DFT-r2SCAN predicts that trigonal Hf₂ZrVN₄ (P3m1) has a ρ_ph(300 K) in the ab plane of 128.2 μΩ·cm, a 300 K lattice-scattering resistivity along c of 57.45 μΩ·cm, a λ_ep of 0.817 and a mean free path of electrons at 300 K of 2.035 nm.

optB88-vdW gives trigonal Ga₄Al₂As₅Sb (P3m1) (remark: doubtful: it includes the strain energy of another functional's geometry) a ΔE_f of -0.32 eV/atom.

DFT-PBEsol predicts that tetragonal Mo₂AlSb₃ (P-4m2) has a ΔE_f of 0.03 eV/atom.

DFT-PBEsol predicts that tetragonal Au₄SnSb (P4mm) has an electronic density of states near the Fermi level (within about 0.4 eV) of 0.326 states/eV per atom and a Γ-point frequency of the computational cell's topmost phonon branch of 150.4 1/cm.

DFT (LDA) gives cubic ordered Mg₀.₇₅Hg₀.₂₅Se (P-43m) a lowest Γ-point phonon frequency excluding acoustic modes (imaginary reported as negative) of 39.81 1/cm.

HSE12 gives monoclinic Ag₃PdNi (P2/m) (under 4 GPa pressure) (remark: doubtful: the cell isn't fully relaxed) a calculated energy band gap of 0.00 eV.

DFT-HSE06 predicts that rhombohedral Ag₂MgSnCl₆ (R3) has a lowest Γ-point phonon frequency excluding acoustic modes (imaginary reported as negative) of 21.31 1/cm.

DFT-r2SCAN predicts that orthorhombic ordered In₀.₂₅Al₀.₇₅Sb (Pmm2) (uniaxially strained by +1.6% along [100]) has a low-frequency dielectric constant of 12.8.

DFT-HSE06 gives orthorhombic LaCuPdAu (Pmmm) an electronic density of states near the Fermi level (within about 0.2 eV) of 0.442 states/eV per atom and a ⟨v_F⟩ of 5.361 10⁵ m/s.

DFT-r2SCAN predicts that monoclinic MgLi₂SnSSe₃ (Cm) has an average electron effective mass of 0.29 mₑ.

DFT-HSE06 predicts that tetragonal NaAlO₂ (sodium aluminate) (I-42d) has a lowest Γ-point phonon frequency excluding acoustic modes (imaginary reported as negative) of 143.3 1/cm.

DFT-r2SCAN gives rhombohedral Ba₂AuAs (R3m) a calculated E_g (direct) of 0.936 eV.

MACE-MPA-0 (machine-learned potential) predicts that tetragonal NbAu₂ (I4/mmm) has a second-order elastic constant C44 of 69.10 GPa, a VRH Poisson's ratio of 0.376, a longitudinal wave speed c_L in a polycrystal of 3.811 km s⁻¹, a shear sound speed (polycrystalline) of 1.697 km s⁻¹ and a Debye temperature (elastic) of 218.5 K.

PBE0 gives tetragonal K₂Ba₂BiSb (P-4m2) a lowest Γ-point phonon frequency excluding acoustic modes (imaginary reported as negative) of 29.59 1/cm.

GLLB-SC predicts that rhombohedral ordered ZnS₀.₅Se₀.₅ (R3m) ((0001)-plane biaxial strain: -1%) has a calculated energy band gap of 2.63 eV.

M08-HX gives In2BaCl2Br2 (C2/m) (on the lattice of In2PbCl2Br2) a calculated E_g (direct) of 4.940 eV.